According to r²SCAN+rVV10, NiTh5Se4 (nickel thorium selenide) in I4/m, tetragonal has an electric field gradient Vzz at Ni of -3.85 ×10²¹ V/m², an EFG asymmetry parameter η at the Ni site of 0.00, an absolute value of eQV_zz/h at the nickel nucleus of 15.1 MHz, a Ni NQR frequency ν_NQR (highest line) of 7.54 MHz, an electric field gradient Vzz at Se of 2.97 ×10²¹ V/m² and an EFG asymmetry parameter η at the Se site of 0.24.

According to DFT (r2SCAN), Ba2InGe (barium indium germanide) in Amm2, orthorhombic has an electric field gradient Vzz at In of -5.49 ×10²¹ V/m², an EFG asymmetry parameter η at the In site of 0.34, an absolute value of eQV_zz/h at the indium nucleus of 102 MHz, an In NQR frequency ν_NQR (highest line) of 16.9 MHz, an electric field gradient Vzz at Ge of -5.63 ×10²¹ V/m² and an EFG asymmetry parameter η at the Ge site of 0.75.

According to DFT (r2SCAN), intermetallic BaLa4Al5 in P4/mmm, tetragonal has an electric field gradient Vzz at Ba of -8.20 ×10²¹ V/m², an EFG asymmetry parameter η at the Ba site of 0.00, an absolute value of eQV_zz/h at the barium nucleus of 46.8 MHz and a Ba NQR frequency ν_NQR (highest line) of 23.4 MHz.

According to DFT (r2SCAN), Y2NiPd in Pmc21 has an electric field gradient Vzz at Ni of -2.72 ×10²¹ V/m², an EFG asymmetry parameter η at the Ni site of 0.61, an absolute value of eQV_zz/h at the nickel nucleus of 10.7 MHz, a Ni NQR frequency ν_NQR (highest line) of 5.65 MHz, an electric field gradient Vzz at Pd of -8.14 ×10²¹ V/m² and an EFG asymmetry parameter η at the Pd site of 0.63.

At the DFT (r2SCAN) level, LaIr2P2 (lanthanum iridium phosphide) in P4/nmm, tetragonal shows an electric field gradient Vzz at La of -0.94 ×10²¹ V/m², an EFG asymmetry parameter η at the La site of 0.00, an absolute value of eQV_zz/h at the lanthanum nucleus of 4.67 MHz and a La NQR frequency ν_NQR (highest line) of 1.00 MHz.

At the DFT (r2SCAN) level, intermetallic Y2MnCo2 in Immm, orthorhombic shows an electric field gradient Vzz at Co of 1.20 ×10²¹ V/m², an EFG asymmetry parameter η at the Co site of 0.62, an absolute value of eQV_zz/h at the cobalt nucleus of 12.2 MHz and a Co NQR frequency ν_NQR (highest line) of 2.52 MHz.

At the DFT (r2SCAN) level, Na2Mg(SeO4)2·2H2O in P-1 shows an electric field gradient Vzz at Na of -0.96 ×10²¹ V/m², an EFG asymmetry parameter η at the Na site of 0.54, an absolute value of eQV_zz/h at the sodium nucleus of 2.42 MHz, a Na NQR frequency ν_NQR (highest line) of 1.27 MHz, an electric field gradient Vzz at Mg of -1.39 ×10²¹ V/m² and an EFG asymmetry parameter η at the Mg site of 0.55.

At the r²SCAN+rVV10 level, RbHg2RuBr8 (rubidium mercury ruthenium bromide) in P-1, triclinic shows an electric field gradient Vzz at Rb of 2.61 ×10²¹ V/m², an EFG asymmetry parameter η at the Rb site of 0.07, an absolute value of eQV_zz/h at the rubidium nucleus of 8.41 MHz, a Rb NQR frequency ν_NQR (highest line) of 4.21 MHz, an electric field gradient Vzz at Ru of -17.4 ×10²¹ V/m² and an EFG asymmetry parameter η at the Ru site of 0.24.